First-principles data

crystal; case; functional; remark; result
hydroxylated (-111) surface of monoclinic ZrO2, with 4.5 bridging OH groups per nm²; "reaction [C4H8O]H* + HfCl4 → [C4H8O]HfCl3* + HCl at a full inhibitor layer of butanal (bound by butanal + H* → C4H9O*; 3.0 per nm²), 1.33 nm² slab cell, gas phase at 10 Pa"; transition-state theory on ωB97M-V//r2SCAN+rVV10; "not checked against measurements; an unconfirmed saddle; the separated products may be too high; with estimated vibrations"; "log10 of the net rate per site in s⁻¹ at 150 °C, ignoring competing reactions 4.2; log10 of the net rate per site in s⁻¹ at 250 °C, ignoring competing reactions 4.1; log10 of the net rate per site in s⁻¹ at 350 °C, ignoring competing reactions 4.1"
the gas-phase dissociative ionization e⁻ + CF3CF=CH2 → CF3⁺ + CH2=CF + 2 e⁻; parent molecule: 2,3,3,3-tetrafluoropropene; r2SCAN-D4//ωB97X-D3(BJ); -; thermochemical threshold at 0 K 13.34 eV
gas-phase protolysis Pt(MeCp)(CH3)3 + HN(CH3)2 → Pt(N(CH3)2)(MeCp)(CH3)2 + CH4; -; transition-state theory with Eckart tunneling on PW6B95-D3(BJ)//ωB97X-D3(BJ); the same calculation in ωB97M-V missed its lab check on rates; "log₁₀ of the rate coefficient in cm³ molecule⁻¹ s⁻¹ at 100 °C in the high-pressure limit -41.2; log₁₀ of the rate coefficient in cm³ molecule⁻¹ s⁻¹ at 200 °C in the high-pressure limit -35.9; log₁₀ of the rate coefficient in cm³ molecule⁻¹ s⁻¹ at 300 °C in the high-pressure limit -32.3; log₁₀ of the rate coefficient in cm³ molecule⁻¹ s⁻¹ at 400 °C in the high-pressure limit -29.7"
asymmetric 50.1° grain boundary (2 -3 0)/(-2 8 -7) (Σ39) in bcc Mo; -; LAK + Landauer transport; the same calculation in r2SCAN missed its lab check; "RA product 1.03 fΩ m²; mean electron reflection probability for incidence from the (2 -3 0) grain 54.3 %; mean electron reflection probability for incidence from the (-2 8 -7) grain 53.6 %; Landauer conductance per unit area 0.5246 ×10¹⁵ S/m²"